FeGe₁₆Si₆O₄₄(PO₄) [C2, no. 5] was studied in HSEsol, where its calculated E_gap equals 4.64 eV.
Li₄Ca₃Si₂N₆ [C2/m, no. 12] was studied in r2SCAN+rVV10, where its K0 equals 105 GPa.
Pa2CuAu3 [Pmm2] was studied in DFT (r2SCAN), where its calculated E_gap equals 0.00 eV.
Within DFT (PBEsol), the neutral Al vacancy in Al₆Zr₂₀N₁₅ [Amm2, no. 38] (Al-rich) is found to have a ΔEf of 0.35 eV.